Simulation summary

r2SCAN+rVV10 predicts that a neutral Pb monovacancy (V_{Pb}) in CaPb3Te4 (R-3m) has a total magnetic moment change ΔM upon vacancy formation of 0.00 Bohr magnetons.
r2SCAN meta-GGA predicts that a neutral Zn monovacancy (V_{Zn}) in Ti3PdZn2 (Pmmm) has a total magnetic moment change ΔM upon vacancy formation of 0.00 Bohr magnetons.
r2SCAN+rVV10 gives a neutral In vacancy in InSbSe (Pbam) a total magnetic moment change ΔM upon vacancy formation of 0.00 Bohr magnetons.
r2SCAN meta-GGA predicts that a neutral S vacancy in CuPdS2 (P42/mmc) has a total magnetic moment change ΔM upon vacancy formation of 0.00 Bohr magnetons.
r2SCAN meta-GGA predicts that a neutral Mg vacancy in MgBeTe2 (I-42d) has a total magnetic moment change ΔM upon vacancy formation of 0.00 Bohr magnetons.
r2SCAN meta-GGA predicts that a neutral Ca monovacancy (V_{Ca}) in Ca2Pd6Sb (C2/m) has a total magnetic moment change ΔM upon vacancy formation of 0.00 Bohr magnetons.
r2SCAN meta-GGA predicts that a neutral Sc monovacancy (V_{Sc}) in Sc2Mg2Pd (I4/mmm) has a total magnetic moment change ΔM upon vacancy formation of 0.00 Bohr magnetons.
r2SCAN meta-GGA gives a neutral Se monovacancy (V_{Se}) in CsTeSe3 (P2_1/c) a total magnetic moment change ΔM upon vacancy formation of 0.00 Bohr magnetons.
r2SCAN+U predicts that a neutral Si monovacancy (v_{Si}) in MgVSi2O6 (C2/c) has a total magnetic moment change ΔM upon vacancy formation of 2 Bohr magnetons.
r2SCAN meta-GGA predicts that a neutral O monovacancy (V_{O}) in Sr2GaRuO6 (C2/m) has a total magnetic moment change ΔM upon vacancy formation of 1.43 Bohr magnetons.
r2SCAN meta-GGA predicts that a neutral Ti monovacancy (V_{Ti}) in geikielite (MgTiO3) (R-3) has a total magnetic moment change ΔM upon vacancy formation of 0.00 Bohr magnetons.
r2SCAN meta-GGA gives a neutral Ni monovacancy (V_{Ni}) in NiAsO4 (I4_1md) a total magnetic moment change ΔM upon vacancy formation of -4 Bohr magnetons.